Computed values

crystal & symmetry & system & theory & lowest charge state that is stable [e] \\
\hline
tetragonal ordered Ga0.5Al0.5Sb & P-4m2 & Bi dopant on a Ga site, ordered phase of the alloy & HSE06 & 0.00 \\